Calculated properties

formula  symmetry  system  method  remark  electron effective mass m* [m_e]
BiGaO6S  P312  -  optB86b-vdW  -  0.72
AsB5BiP2Sb  P1  -  PBEsol  doubtful  0.28
lead mercury sulfide (PbHg2S3)  Cc  -  LDA  -  0.29
francium thallium gallium chloride (Fr2TlGaCl6)  Fm-3m  -  LDA (VWN)  -  0.38
zinc cadmium hafnium oxide (ZnCdHfO4)  Amm2  -  PBEsol  -  0.27
Bi4S5Te  C2/m  -  PBEsol  doubtful  0.13
AsLi2Mg2P  P-4m2  1 + 1 superlattice  LDA  -  0.29
AsCdPSn  I2_12_12_1  -  HSE06  -  0.05